Simulation summary

When Na₂NbVS₄ (space group P6̄m2, #187) is calculated with r2SCAN, the Hill shear modulus is 55.20 GPa, the Young's modulus E in the Hill approximation is 135.3 GPa, the elastic stiffness coefficient c11 is 170.9 GPa, the elastic stiffness coefficient c12 is 51.62 GPa and the elastic stiffness coefficient c13 is 35.60 GPa.
When aluminum niobate (space group P2/c, #13) is calculated with r2SCAN, the Hill shear modulus is 96.31 GPa, the Young's modulus E in the Hill approximation is 252.2 GPa, the ν (Hill average) is 0.309, the isotropic aggregate V_P is 8.292 km/s and the v_t (polycrystal) is 4.355 km/s.
We ran r2SCAN on RbLiZnS₂ (space group I4̄m2, #119) and found that its Hill shear modulus is 21.76 GPa, its Young's modulus E in the Hill approximation is 53.74 GPa, its elastic stiffness coefficient c11 is 82.65 GPa, its elastic stiffness coefficient c12 is 10.47 GPa and its elastic stiffness coefficient c13 is 17.09 GPa.
We ran PET-OMat-S (machine-learned potential) on Mn2GeSe4 (space group I-42m) (remark: doubtful: it relaxed to a cell whose proportions differ from the given one's by over 8%) and found that its Hill shear modulus is 12.75 GPa, its Young's modulus E in the Hill approximation is 33.45 GPa, its ν (Hill average) is 0.312, its isotropic aggregate V_P is 3.284 km/s, its v_t (polycrystal) is 1.718 km/s and its elastic Debye temperature θ_D is 189.9 K.
We ran PBEsol on Li2TlNbO4 (space group I-42m) and found that its Hill shear modulus is 10.10 GPa, its Young's modulus E in the Hill approximation is 28.58 GPa, its elastic stiffness coefficient c11 is 96.51 GPa, its elastic stiffness coefficient c12 is 51.82 GPa and its elastic stiffness coefficient c13 is 36.97 GPa.
When Ti₃Sn (space group Pm3̄m, #221) is calculated with MACE-MPA-0 (machine-learned potential), the Hill shear modulus is 38.54 GPa, the Young's modulus E in the Hill approximation is 103.9 GPa, the elastic stiffness coefficient c11 is 130.8 GPa, the elastic stiffness coefficient c12 is 105.5 GPa, the elastic stiffness coefficient c44 is 77.71 GPa and the ν (Hill average) is 0.348.
When Pb₄SSe₂Te (space group Cccm, #66) is calculated with PET-MAD-S 1.6 (machine-learned potential), the Hill shear modulus is 21.83 GPa, the Young's modulus E in the Hill approximation is 56.60 GPa, the ω_max(Γ) of the simulation cell is 161.7 1/cm, the relative energy vs. I4̄m2 ordering is -7.963 meV per atom, the ν (Hill average) is 0.297 and the isotropic aggregate V_P is 3.101 km/s.
We ran EAM (force field) on Fe₅Co₄Pt (space group P4/mmm, #123) (remark: doubtful: it relaxed to a cell whose proportions differ from the given one's by over 8%) and found that its Hill shear modulus is 73.66 GPa, its Young's modulus E in the Hill approximation is 197.2 GPa, its elastic stiffness coefficient c11 is 250.1 GPa, its elastic stiffness coefficient c12 is 188.0 GPa, its elastic stiffness coefficient c13 is 180.9 GPa and its elastic stiffness coefficient c33 is 236.8 GPa.
When gadolinium scandate (space group P6₃/mmc, #194) is calculated with MACE-MPA-0 (machine-learned potential), the Hill shear modulus is 64.77 GPa, the Young's modulus E in the Hill approximation is 168.7 GPa, the elastic stiffness coefficient c11 is 223.1 GPa, the elastic stiffness coefficient c12 is 109.2 GPa, the elastic stiffness coefficient c13 is 102.7 GPa and the elastic stiffness coefficient c33 is 206.1 GPa.
We ran PET-MAD-S 1.6 (machine-learned potential) on Ag₂CuAsSe₄ (space group Aem2, #39) and found that its Hill shear modulus is 10.41 GPa, its Young's modulus E in the Hill approximation is 29.06 GPa, its ω_max(Γ) of the simulation cell is 237.2 1/cm, its relative energy vs. I4̄ ordering is 51.00 meV per atom, its ν (Hill average) is 0.396 and its isotropic aggregate V_P is 3.248 km/s.
When TiSe (space group P-6m2) is calculated with PET-OMat-S (machine-learned potential), the Hill shear modulus is 78.62 GPa, the Young's modulus E in the Hill approximation is 189.8 GPa, the elastic stiffness coefficient c11 is 176.4 GPa, the elastic stiffness coefficient c12 is 59.52 GPa, the elastic stiffness coefficient c13 is 68.38 GPa and the elastic stiffness coefficient c33 is 239.5 GPa.
When FePd2Ni5 (space group I4/mmm) is calculated with PET-OMat-S (machine-learned potential), the Hill shear modulus is 80.45 GPa, the Young's modulus E in the Hill approximation is 210.5 GPa, the elastic stiffness coefficient c11 is 255.9 GPa, the elastic stiffness coefficient c12 is 144.0 GPa, the elastic stiffness coefficient c13 is 153.0 GPa and the elastic stiffness coefficient c33 is 235.2 GPa.
We ran EAM (force field) on Co₄Pd₄PtCu₄ (space group I4/m, #87) and found that its Hill shear modulus is 45.96 GPa, its Young's modulus E in the Hill approximation is 124.9 GPa, its elastic stiffness coefficient c11 is 181.6 GPa, its elastic stiffness coefficient c12 is 125.9 GPa, its elastic stiffness coefficient c13 is 131.6 GPa and its elastic stiffness coefficient c33 is 183.1 GPa.
When RbTlIn₂Cl₄ (space group P2/m, #10) is calculated with PET-OMat-S (machine-learned potential), the Hill shear modulus is 6.53 GPa, the Young's modulus E in the Hill approximation is 17.37 GPa, the ν (Hill average) is 0.330, the isotropic aggregate V_P is 2.561 km/s, the v_t (polycrystal) is 1.290 km/s and the elastic Debye temperature θ_D is 131.7 K.
When InGa3P2Sb2 (space group Cmm2) is calculated with SG4, the Hill shear modulus is 32.54 GPa, the Young's modulus E in the Hill approximation is 83.11 GPa, the ν (Hill average) is 0.277, the theoretical Vickers hardness (H_v, empirical model) is 4.913 GPa, the isotropic aggregate V_P is 4.518 km/s and the v_t (polycrystal) is 2.509 km/s.
We ran PET-OMat-S (machine-learned potential) on Ta9Ir (space group C2/m) and found that its Hill shear modulus is 55.70 GPa, its Young's modulus E in the Hill approximation is 153.1 GPa, its ν (Hill average) is 0.374, its isotropic aggregate V_P is 4.036 km/s, its v_t (polycrystal) is 1.809 km/s and its elastic Debye temperature θ_D is 232.8 K.
When AuCuIn2Sb4 (space group P3m1) is calculated with PET-MAD-S 1.6 (machine-learned potential), the Hill shear modulus is 14.65 GPa, the Young's modulus E in the Hill approximation is 40.58 GPa, the elastic stiffness coefficient c11 is 81.52 GPa, the elastic stiffness coefficient c12 is 46.94 GPa, the elastic stiffness coefficient c13 is 49.92 GPa and the elastic stiffness coefficient c33 is 73.74 GPa.
When CsIF (space group I4/mmm) is calculated with PET-MAD-S 1.6 (machine-learned potential), the Hill shear modulus is 6.65 GPa, the Young's modulus E in the Hill approximation is 17.79 GPa, the elastic stiffness coefficient c11 is 23.14 GPa, the elastic stiffness coefficient c12 is 9.72 GPa, the elastic stiffness coefficient c13 is 13.78 GPa and the elastic stiffness coefficient c33 is 60.65 GPa.
We ran rigid-ion Morse (force field) on Sr₄TiGeO₈ (space group Cmmm, #65) and found that its Hill shear modulus is 59.93 GPa, its Young's modulus E in the Hill approximation is 154.9 GPa, its ν (Hill average) is 0.292, its isotropic aggregate V_P is 6.224 km/s, its v_t (polycrystal) is 3.372 km/s and its elastic Debye temperature θ_D is 470.7 K.
We ran PET-OMAD-S (machine-learned potential) on GeSnSTe (space group P2/m) and found that its Hill shear modulus is 26.43 GPa, its Young's modulus E in the Hill approximation is 68.69 GPa, its ν (Hill average) is 0.299, its isotropic aggregate V_P is 3.962 km/s, its v_t (polycrystal) is 2.120 km/s and its elastic Debye temperature θ_D is 241.8 K.
We ran SevenNet-l3i5 (machine-learned potential) on Li₅AgSe₄ (space group C2/m, #12) and found that its Hill shear modulus is 6.81 GPa, its Young's modulus E in the Hill approximation is 18.79 GPa, its ν (Hill average) is 0.380, its isotropic aggregate V_P is 3.254 km/s, its v_t (polycrystal) is 1.432 km/s and its elastic Debye temperature θ_D is 169.4 K.
We ran SevenNet-0 (machine-learned potential) on Pd₆NiAl₂ (space group Fmmm, #69) (remark: doubtful: it relaxed to a cell whose proportions differ from the given one's by over 8%) and found that its Hill shear modulus is 28.68 GPa, its Young's modulus E in the Hill approximation is 81.02 GPa, its ν (Hill average) is 0.412, its isotropic aggregate V_P is 4.479 km/s, its v_t (polycrystal) is 1.728 km/s and its elastic Debye temperature θ_D is 239.6 K.
We ran SevenNet-l3i5+D3(BJ) (machine-learned potential) on MgAgAlSe₃ (space group Cc, #9) and found that its Hill shear modulus is 14.01 GPa, its Young's modulus E in the Hill approximation is 38.61 GPa, its ω_max(Γ) of the simulation cell is 382.9 1/cm, its energy relative to the Cm ordering with 71% unlike pairs is -8.134 meV per atom, its ν (Hill average) is 0.378 and its isotropic aggregate V_P is 4.022 km/s.
When Sn₃Ge₂Si₃ (space group P3m1, #156) is calculated with MACE-MPA-0 (machine-learned potential), the Hill shear modulus is 25.22 GPa, the Young's modulus E in the Hill approximation is 66.09 GPa, the elastic stiffness coefficient c11 is 82.00 GPa, the elastic stiffness coefficient c12 is 38.29 GPa, the elastic stiffness coefficient c13 is 42.26 GPa and the elastic stiffness coefficient c33 is 123.8 GPa.